Within DFT-PBEsol, Au incorporated on the Rh sublattice (Au_Rh) (next to 4 Rh, 8 Ti and 2 V) in monoclinic Ti6VRh5 (C2/m) (1 in every 15 substituted) is found to have a near-Fermi-level density of states (DOS, window half-width ≈ 0.4 eV) of 0.942 states/eV per atom.
monoclinic MgNiF5 (C2/c) was studied in r²SCAN+rVV10 (remark: not the ground state), where its calculated widest DOS gap near the Fermi level EF equals 0.549 eV and its calculated E_LUMO − E_HOMO equals 0.396 eV.
Within rSCAN, monoclinic Al3GaNPAs2 (Cm) (remark: doubtful: it includes the strain energy of another functional's geometry) is found to have an alloy formation enthalpy from the I-42m parent compounds Ga4NPAs2 and Al4NPAs2 of -2.240 meV/atom.
monoclinic Ti2TaW2Mo4(0 0 1) (C2/m) (13.4 Å thick) was studied in HSE12s, where its work function φ equals 4.63 eV.
Within DFT-HSE06, a neutral vacancy on the N sublattice (V_N) in tetragonal CaInN (P4/nmm) (supercell size: 24 atoms) is found to have a near-Fermi-level density of states (DOS, window half-width ≈ 0.4 eV) of 0.103 states/eV per atom.
Within r²SCAN+SOC, the (110) surface of Sr2Ca2Mg (I4/mmm) (11.7 Å film) is found to have a work function φ of 2.74 eV.
A neutral F interstitial in SnSi11 (C222) (24-atom cell) was studied in DFT-r2SCAN, where its displacement d_max of the most displaced host atom equals 0.909 angstrom.
The neutral Zn self-interstitial (Zn_i) in trigonal Cd3Zn5S4Se4 (P3m1) (48-atom cell, chemical potentials of the pure elements) was studied in r²SCAN+D3(BJ) (remark: doubtful: it includes the strain energy of another functional's geometry), where its E_f equals 1.93 eV.